Computed values

(426̄3) twin boundary of TaN in its WC-type structure | RPBE (remark: not checked against measurements; a lower structure may exist) | separation energy 2.94 J m⁻²
the fcc Ir(111) / 3.5 B atoms per nm² / fcc Ir(111) junction, listed from the bottom up, close-packed rows parallel, the two leads aligned | r²SCAN (remark: this method missed its lab check; an idealized interface) | work of separation for the easiest cleavage plane 4.76 J m⁻²